1. HfO2:Dy (Pca2₁, 18.8% cation-site substitution, 4.69% of O sites vacant for charge balance), fully relaxed, single Hf26Dy6O61 SQS: r²SCAN+rVV10 (remark: the polar phase is strongly distorted) mean Born effective charge of Dy 3.97 e, mean Born effective charge of Hf 5.13 e, mean Born effective charge of O -2.58 e